formula & space group & system & functional & remark & work function [eV] \\
\hline
rhombohedral Ca$_4$RhAg$_3$ & R-3m & (10-10)-oriented surface, 7.3 Å thick layer & HSE06 & - & 2.9 \\
monoclinic TaPtSe$_3$Te & Cm & two-dimensional crystal, 2L & rev-vdW-DF2 & doubtful & 4.4 \\
GeC & P2/m & sheet, 1 layer & OFR2 & - & 4.3 \\
MoPt3 & Pmmm & (110) surface, 9.0 Å film & HSE06 & - & 5.4 \\
HfNbCN & P3m1 & (11-20) surface, 4.7 Å film & LDA & - & 3.6 \\
monoclinic IrRh$_2$Co$_4$ & C2/m & (100)-oriented surface, 8.5 Å thick layer & LDA & - & 4.8 \\
tetragonal V$_7$Cr & I4/mmm & (100)-oriented surface, 8.3 Å thick layer & r²SCAN & - & 4.9 \\
cubic HfIr$_2$Zn & Fm-3m & (110)-oriented surface, 6.6 Å thick layer & vdW-DF3-opt2 & - & 4.8 \\
cubic ZrIrCoZn & F-43m & (110)-oriented surface, 8.7 Å thick layer & PBEsol & - & 4.3 \\
Pd6Ge2Sb & P-62m & (10-10) surface, 18.5 Å film & r²SCAN & - & 4.6 \\
MgCoAs & Pnma & (110) surface, 6.7 Å film & r²SCAN & doubtful & 4.0 \\
tetragonal PtNi$_3$ & I4/mmm & (100)-oriented surface, 5.4 Å thick layer & r²SCAN & - & 5.0 \\
rhombohedral Ta$_3$WC$_3$ & R3m & (11-20)-oriented surface, 7.7 Å thick layer & HSE06 & - & 4.0 \\
monoclinic VNiGe & P2$_1$/m & (010)-oriented surface, 6.1 Å thick layer & LDA & - & 4.9 \\
tetragonal LaZrSi & P4/nmm & (100)-oriented surface, 6.4 Å thick layer & PBEsol & - & 3.4 \\
orthorhombic Pt$_5$NiGe$_3$ & Amm2 & (010)-oriented surface, 17.3 Å thick layer & HSE06 & - & 5.0 \\